DFT results

Y2C3N6 (space group No. 12), -1.2% (001) biaxial strain by r2SCAN => volume 12.5 Å³/atom